* monoclinic hafnia, La-F pair (La_Hf–F_O), charge +1, spin 1/2, on the O site with 3 Hf at a mean 2.08 Å, about C1 symmetry, nucleus: Hf with 7 O at 2.02 to 2.46 Å, 2.04 Å from the atom with the most spin: PBEsol on HSE06 geometries (remark: the isotropic part lacks core polarization) ¹⁷⁷Hf Fermi contact hyperfine interaction -14.9 MHz, axial part (A∥ − A_iso)/2 of the ¹⁷⁷Hf hyperfine tensor -0.72 MHz